Ti2RuIr (Fm-3m, No. 225) / r²SCAN / interband part of Im ε(ω) at a photon energy of 3 eV 31 / interband part of Im ε(ω) at a photon energy of 5 eV 16
CeScSi-type GdTiGe / r²SCAN / interband part of Im ε(ω) at a photon energy of 3 eV 12 / interband part of Im ε(ω) at a photon energy of 5 eV 8.1
Y2Ti2O5Te2 (I4/mmm) / r2SCAN+rVV10 / interband part of Im ε(ω) at a photon energy of 0.5 eV 1.5 / interband part of Im ε(ω) at a photon energy of 0.75 eV 0.15 / interband part of Im ε(ω) at a photon energy of 1 eV 0.33 / interband part of Im ε(ω) at a photon energy of 1.25 eV 1.0 / interband part of Im ε(ω) at a photon energy of 1.5 eV 1.6 / interband part of Im ε(ω) at a photon energy of 2 eV 2.0
Hf2ZnGa3 (Cmmm, No. 65) / r²SCAN / interband part of Im ε(ω) at a photon energy of 3 eV 20 / interband part of Im ε(ω) at a photon energy of 5 eV 9.8
Ca2GaAl (P4/mmm) / r²SCAN / interband part of Im ε(ω) at a photon energy of 0.5 eV 6.5 / interband part of Im ε(ω) at a photon energy of 0.75 eV 8.3 / interband part of Im ε(ω) at a photon energy of 1 eV 7.2 / interband part of Im ε(ω) at a photon energy of 1.25 eV 12 / interband part of Im ε(ω) at a photon energy of 1.5 eV 19 / interband part of Im ε(ω) at a photon energy of 2 eV 13
CaPdZn (C2/m) / r²SCAN / interband part of Im ε(ω) at a photon energy of 3 eV 6.9 / interband part of Im ε(ω) at a photon energy of 5 eV 3.8
Rb2AgPbF6 (Fm-3m, No. 225) / r²SCAN / interband part of Im ε(ω) at a photon energy of 3 eV 0.00 / interband part of Im ε(ω) at a photon energy of 5 eV 0.47
WMo3 (Cmmm) / r²SCAN / interband part of Im ε(ω) at a photon energy of 0.5 eV 15 / interband part of Im ε(ω) at a photon energy of 0.75 eV 21 / interband part of Im ε(ω) at a photon energy of 1 eV 21 / interband part of Im ε(ω) at a photon energy of 1.25 eV 18 / interband part of Im ε(ω) at a photon energy of 1.5 eV 20 / interband part of Im ε(ω) at a photon energy of 2 eV 30